Simulation summary

We ran r2SCAN meta-GGA on Rb2CrI4 (I4/mmm) and found that its mean Cr spin magnetic moment including the spin polarization it induces is 4 μ_B.
When FrNiCl3 (P63/mmc) is calculated with r2SCAN+U+rVV10, the mean Ni spin magnetic moment including the spin polarization it induces is 2 μ_B.
We ran r2SCAN meta-GGA on TaV2Sn (P4/mmm) and found that its mean V spin magnetic moment including the spin polarization it induces is 1.59 μ_B.
We ran r2SCAN meta-GGA on BiNiIO6 (P-31c) and found that its mean Ni spin magnetic moment including the spin polarization it induces is 2 μ_B.